DFT results

When the etch step (*Ge)2(*GeCl)GeCl + Br2(g) → (*Ge)2GeBrCl + *GeBrCl (Br2 breaking the Ge-Ge dimer bond) on (2×1)-reconstructed Ge(100) surface with each dimer atom capped by a single Cl (1.28 nm² surface cell) is calculated with transition-state theory on rev-vdW-DF2//r²SCAN+rVV10 (remark: r2SCAN+rVV10 missed its lab check on barriers; a lower path may exist), the log10 reaction rate (s⁻¹ per free site, from gas, 1 Torr, 25 °C) is -0.1, the log10 reaction rate (s⁻¹ per free site, from gas, 1 Torr, 250 °C) is 0.8, the log10 reaction rate (s⁻¹ per free site, from gas, 1 Torr, 600 °C) is 1.4, the log base 10 of the per-second reaction rate constant of the adsorbed species at 25 °C is 7.2 and the log base 10 of the per-second reaction rate constant of the adsorbed species at 250 °C is 9.2.

When the gas-phase reaction GaMe2(nBu) → GaHMe2 + C4H8 (C4H8: 1-butene) is calculated with r²SCAN-D4//PBE0-D3(BJ) (remark: not checked against measurements), the ΔrH(298 K) is 107.9 kJ mol⁻¹.